DFT results

crystal & space group & system & functional & remark & mean electron mass [electron masses] \\
\hline
tetragonal VZnAgO₄ & I-4 & - & PBEsol+U & - & 0.80 \\
rhombohedral NiPt₃O₈ & R-3m & 2D sheet, 1L & rVV10 & - & 3.87 \\
orthorhombic AgCs₂As & Cmcm & - & vdW-DF2 & - & 0.24 \\
tetragonal V₄K₃CsN₈ & P-4m2 & - & OFR2 & - & 0.23 \\
monoclinic RhRb₃Cl₂F₄ & C2/m & - & r2SCAN meta-GGA & doubtful & 3.47 \\
Zr3Pd4P2As2 & I-42m & - & HSE06 hybrid DFT & - & 0.44 \\
Hf2Pt2AlSb & I-42d & - & DFT (PBEsol) & - & 0.73 \\
monoclinic ordered AlP₀.₆As₀.₄ & C2 & - & HISS & doubtful & 0.31 \\